Simulation summary

With GGA-PBEsol, we obtain for tetragonal Au-Cu-Bi compound Au4CuBi4 (space group I-42m) a density of 13.23 g/cm³, a mean distance to the nearest neighbour of 2.651 Å, a lattice constant a of 5.971 Å, a lattice constant c of 11.88 Å and a mean distance from the Bi site to its 7 nearest neighbours of 2.953 Å.